formula & symmetry & case & functional & remark & result & measured \\
\hline
SnVS$_4$ & No. 156 & -2.25% isotropic strain within the (0001) plane & PBE+D3(BJ) & - & a-axis length 3.395 Å; unit cell dimension c 11.56 Å; density ρ 4.287 g/cm^3; average nearest-neighbor distance 2.451 Å; shortest Sn–neighbor distance in the first coordination shell 2.511 Å; distance from Sn to its farthest first-shell neighbor 2.512 Å & - \\
barium indium niobate & No. 123 & +1% isotropic strain within the (001) plane & PBEsol & - & theoretical E$_{gap}$ 0.18 eV & - \\
ZnCdS$_2$ & No. 156 & - & PBE & - & average volume per atom 23.0 Å^3/atom & - \\
tetragonal barium metatitanate & No. 99 & - & PBE0 & - & theoretical E$_{gap}$ 4.08 eV & band gap 3.3 eV (perovskite, approximate) \\
YSc2InN4 & I4/mmm & +6.75% shear strain between [110] and [001] & PBEsol & without LO-TO splitting & highest-frequency Γ mode without LO–TO splitting 536 cm⁻¹ & - \\
Co$_2$Pt$_2$Fe$_3$Mn & No. 47 & - & RPBE & - & density of states within about 0.2 eV of the Fermi energy 0.858 states/eV per atom; spin polarization around the Fermi energy -35.77 %; largest atomic spin magnetic moment 3.158 μB & - \\
caesium lithium yttrium chloride & No. 123 & ordered, space group P4/mmm, 33% unlike pairs & r2SCAN & - & relative energy vs. Fm-3m ordering 77.17 meV per atom & - \\
Ti$_2$LaKO$_6$ & No. 38 & +1% isotropic strain within the (001) plane & PBEsol & - & lowest zone-center optical phonon frequency (negative if imaginary) -54.24 cm⁻¹ & - \\